Simulation summary

Task: estimate the r²SCAN result for Al migration by the vacancy mechanism in TiTaN2 (I41/amd) (an ordered alloy, on N's site, paired with a vacancy of N).
Answer: Bader charge on Al at the saddle point 0.94 e, m_Al at the TS 0.0 μB, relaxation volume at the saddle point 16.3 Å3, shortest Al–N separation in the transition-state geometry 1.90 angstrom, shortest Al–Ti separation in the transition-state geometry 2.30 angstrom and shortest Al–Ta separation in the transition-state geometry 2.40 angstrom

Q: What does r²SCAN on r²SCAN+rVV10 geometries give for a surface Al atom (bonded to 6 Ru and 2 Al, and to F of the adsorbate; level with the adsorbate-free surface's top heavy atom; one of 2 alike) beside reacted MoF6 (split into F5Mo (on Al and Ru) and F (on Al and Ru)) on bare RuAl(110) (coverage 1.00 per nm²) (remark: other products may be lower)?
A: The atoms-in-molecules (AIM) charge on Al in the ground state is 1.99 e and the Bader atomic charge q(Al) in the core-hole final state, hole charge counted is 0.76 e.

Task: estimate the r²SCAN on r²SCAN+rVV10 geometries result for a surface Al atom (bonded to 5 O, and to F of the adsorbate; 1.8 Å below the adsorbate-free surface's top heavy atom) beside intact adsorbed SF4 on amorphous Al$_2$O$_3$ bearing 7.2 OH groups per square nanometer (coverage 0.90 per nm²) (remark: one small patch, and a learned potential made the glass; the surface is metastable, as it has a lower form; partly dissociated, with a bond stretched by over 18%; at best metastable, as a reacted form is lower).
Answer: atoms-in-molecules (AIM) charge on Al in the ground state 2.53 e and Bader atomic charge q(Al) in the core-hole final state, hole charge counted 2.98 e

Task: estimate the r²SCAN result for an Al atom (bonded to 3 O at 1.81 to 2.02 Å and 1 W at 2.69 Å; 2.6 Å into the amorphous Al2O3 from the electrode's outer plane) in a stack of amorphous Al$_2$O$_3$ film between (110)-oriented tungsten electrodes (remark: one small model of the interface; the stack has a lower, rebuilt form).
Answer: aluminum net charge from Bader partitioning of the ground-state density 2.07 e and electron accumulation on the atom upon its core ionization, counted over bands within approx. 1 eV of the Fermi level 0.02